Simulation summary

At the HISS level, an unsaturated Ga bond with As_2O back-bonds near the interface of Al2O3 on cation-terminated In0.5Ga0.5As(001) (0.5 Å into the In0.5Ga0.5As from interface 2, the lower cation-terminated (001) face of In0.5Ga0.5As against Al2O3, total charge 0, reaction: Ga• + H2O → Ga-OH + H) (remark: one path at one site in one model; the released atom ends up bonded, not free; not checked against measurements) shows an energy of the transition state relative to the neutral dangling bond alone and H2O in the gas of 0.65 eV.
According to DFT-r2SCAN, dangling bond on a germanium atom with two Ge and one O nearest neighbors, in the vicinity of the GeO2/Ge(001) interface (0.9 Å into the Ge from interface 1, total charge 0, reaction: Ge• + H2O → Ge-OH + H) (remark: one path at one site in one model; the released atom ends up bonded, not free; an end point may not be fully relaxed; more than one step, with one saddle converged; not checked against measurements) has an energy of the transition state relative to the neutral dangling bond alone and H2O in the gas of 1.59 eV.
At the RPBE level, a Si•(O₂Si) dangling bond near the Si(001)/SiO2 boundary in interface model 2 (0.9 Å into the amorphous SiO2 from interface 1, total charge 0, reaction: Si• + H2O → Si-OH + H) (remark: one path at one site in one model; the bonds that change differ from those named; not checked against measurements) shows an energy of the transition state relative to the neutral dangling bond alone and H2O in the gas of 0.83 eV and an energy of the final state relative to the neutral dangling bond alone and H2O in the gas of 0.42 eV.
At the RPBE level, near-interface trivalent silicon (two N back bonds, one O back bond), Si2N2O on Si(001) (3.4 Å into the amorphous Si2N2O from interface 2, total charge 0, reaction: Si• + H2O → Si-OH + H) (remark: one path at one site in one model; the bonds that change differ from those named; the released atom ends up bonded, not free; not checked against measurements) shows an energy of the transition state relative to the neutral dangling bond alone and H2O in the gas of 2.15 eV.
According to RPBE, a Si dangling bond (backed by three Si, a model of the Pb1 centre) near the interface of Si4O5N2/Si(001) (1.0 Å into the Si from interface 2, total charge 0, reaction: Si• + H2O → Si-OH + H) (remark: one path at one site in one model; the bonds that change differ from those named; the released atom ends up bonded, not free; not checked against measurements) has an energy of the transition state relative to the neutral dangling bond alone and H2O in the gas of 1.68 eV and an energy of the final state relative to the neutral dangling bond alone and H2O in the gas of 1.29 eV.
According to HISS, a Si dangling bond (backed by three Si) near the interface of HfO2 on Si(001) (0.7 Å into the Si from interface 2, the lower (001) face of Si against HfO2, total charge 0, reaction: Si• + H2O → Si-OH + H) (remark: one path at one site in one model; the released atom ends up bonded, not free; an end point may not be fully relaxed; more than one step, with one saddle converged; not checked against measurements) has an energy of the transition state relative to the neutral dangling bond alone and H2O in the gas of -0.29 eV.
According to RPBE, a Si dangling bond with three O back bonds near the interface of SiO2 on 4H-SiC{0001} polar faces (4.6 Å into the amorphous SiO2 from interface 1, the Si face, (0001), of 4H-SiC against SiO2, total charge 0, reaction: Si• + H2O → Si-OH + H) (remark: one path at one site in one model; a higher saddle may be missing; more than one step, with one saddle converged; not checked against measurements) has an energy of the transition state relative to the neutral dangling bond alone and H2O in the gas of 0.60 eV.
According to DFT-r2SCAN, a Ga dangling bond (backed by three N) near the interface of Al2O3 on Al0.25Ga0.75N(0001) (0.9 Å into the Al0.25Ga0.75N from interface 1, the Ga face, (0001), of Al0.25Ga0.75N against Al2O3, total charge 0, reaction: Ga• + H2O → Ga-OH + H) (remark: one path at one site in one model; the released atom ends up bonded, not free; not checked against measurements) has an energy of the transition state relative to the neutral dangling bond alone and H2O in the gas of 1.34 eV and an energy of the final state relative to the neutral dangling bond alone and H2O in the gas of 0.85 eV.
At the DFT-HSE06 level, a Si dangling bond (backed by two O and one Ge) near the interface of SiO2 on Ge(001) (1.1 Å into the amorphous SiO2 from interface 2, total charge 0, reaction: Si• + H2O → Si-OH + H) (remark: one path at one site in one model; the bonds that change differ from those named; the released atom ends up bonded, not free; an end point may not be fully relaxed; more than one step, with one saddle converged; not checked against measurements) shows an energy of the transition state relative to the neutral dangling bond alone and H2O in the gas of 0.38 eV.
According to DFT-r2SCAN, a dangling bond of N3≡Ga• type near the SiO2 interface with both polar faces of Al0.25Ga0.75N (0.6 Å into the Al0.25Ga0.75N from interface 1, the metal face, (0001), of Al0.25Ga0.75N against SiO2, total charge 0, reaction: Ga• + H2O → Ga-OH + H) (remark: one path at one site in one model; the released atom ends up bonded, not free; may include a change elsewhere in the stack; not checked against measurements) has an energy of the transition state relative to the neutral dangling bond alone and H2O in the gas of 0.09 eV.
According to RPBE, a dangling bond of N3≡Ga• type near the Si3N4 interface with both polar faces of GaN (0.6 Å into the GaN from interface 1, the Ga face, (0001), of GaN against Si3N4, total charge 0, reaction: Ga• + H2O → Ga-OH + H) (remark: one path at one site in one model; the bonds that change differ from those named; the released atom ends up bonded, not free; not checked against measurements) has an energy of the transition state relative to the neutral dangling bond alone and H2O in the gas of 1.62 eV.